HSE06 hybrid DFT run on In in place of Si at the interface of SiO2 on Si(110), graded model, 1.59×10¹⁴ per cm² (remark: includes band bending; an idealized interface; this method failed its lab check) finished: ΔV_dopant (electron energy, SiO₂ − Si) = 0.13 eV
r2SCAN meta-GGA run on Ga_Si at the SiO₂/4H-SiC(0001) interface, 1.74×10¹⁴ cm⁻² (remark: includes band bending; an idealized interface; this method failed its lab check) finished: upward shift of the SiO₂ band edges relative to those of SiC caused by the dopant = 0.09 eV
r2SCAN meta-GGA run on Al_Si at the SiO₂/Si(001) interface, interface model with a dimer, 1.69×10¹⁴ cm⁻² (remark: includes band bending; an idealized interface; this method failed its lab check) finished: ΔV_dopant (electron energy, SiO₂ − Si) = 0.77 eV
HSE06 hybrid DFT run on interstitial sodium atom at the interface of SiO₂ grown on (001)-oriented Si₀.₅Ge₀.₅, 1.62×10¹⁴ cm⁻² (remark: a nearly equal site gives another shift; includes band bending; a lone dopant may differ; an idealized interface; this method failed its lab check) finished: upward shift of the SiO₂ band edges relative to those of Si₀.₅Ge₀.₅ caused by the dopant = -2.16 eV